Computed values

| crystal | symmetry | system | functional | result |
|---|---|---|---|---|
| HfSiS4 | I4_1/amd | - | DFT (LDA) | ε∞ (isotropic average) 8.757; zero-frequency electronic refractive index (directional average) 2.959; birefringence (ne − no) 0.240 |
| Ta2Cu | I4/mmm | lattice parameters set to Ta2Pt values | HSE12s | theoretical band gap 0.00 eV |